Calculated properties

Ni2ZnSb (Fm-3m) | DFT-PBEsol | enthalpy of formation -0.14 eV per atom
Sr2CuO3 (Immm, No. 71), +2% uniaxial strain along [001] | DFT-HSE06 (remark: without LO-TO splitting) | highest phonon wavenumber at q = 0 (without LO–TO splitting) 539 cm⁻¹
SiC (P3m1) | non-SCC DFTB (tight binding) | frequency of the lowest Γ-point optical mode (negative values denote imaginary frequencies) 172.8 cm⁻¹
W2Ni4Al3Ge3 (I4/mmm, No. 139) | PBEsol+DMFT | largest screened d-shell local moment in the paramagnetic phase 0.028 Bohr magnetons | largest instantaneous d-shell moment m_inst 0.940 Bohr magnetons | quasiparticle mass renormalization 1.066
Ca2MoO5 (C2, No. 5) | DFT-r2SCAN (remark: doubtful) | reciprocal of the direction-averaged inverse hole effective mass 2.460 mₑ
CuAgBi (P63mc) | WC | DOS within ~0.2 eV of EF 0.430 states/eV per atom
Ir2CoAl3 (P4/mmm, No. 123) | PET-OMat-S (machine-learned potential) | elastic stiffness constant C44 126.2 GPa | Poisson's ratio (Hill) 0.264 | longitudinal wave velocity of the polycrystalline aggregate 5.724 km s⁻¹ | vt (polycrystal) 3.241 km s⁻¹ | elastic Debye temperature θD 456.0 K
NbAu6Ga (P4/mmm, No. 123) | MACE-MPA-0 (machine-learned potential) | frequency of the lowest Γ-point optical mode (negative values denote imaginary frequencies) 38.36 cm⁻¹
TiMnTe4 (P-3m1, No. 164), +0.75% shear strain between [11-20] and [0001] | HSE03 | theoretical energy gap 0.00 eV
Mg4ZnCdO6 (C2/m, No. 12) | SevenNet-0+D3(BJ) (machine-learned potential) | bulk modulus B0 151 GPa
NbTa2C2 (R-3m) | DFT (LDA) | enthalpy of formation -0.66 eV per atom
Mg2ZnO3 (C2/c, No. 15) | DFT-HSE06 | theoretical energy gap 4.52 eV
SrAu2As2 (I4/mmm, No. 139) | HSE12s | theoretical energy gap 0.00 eV
CdSiP2 (I-42d, No. 122), +2% biaxial strain in the (100) plane, other dimensions held | mTASK | theoretical energy gap 2.52 eV; vs expt.: unstrained CdSiP2 (I-42d): band gap = 2.25 eV
ordered Sc0.2Ga0.8N (I-4m2, No. 119) | vdW-DF-cx | mean atomic volume 12.2 Å3/atom
TiWNiAl (F-43m, No. 216) | optB88-vdW (remark: without LO-TO splitting) | highest phonon wavenumber at q = 0 (without LO–TO splitting) 301 cm⁻¹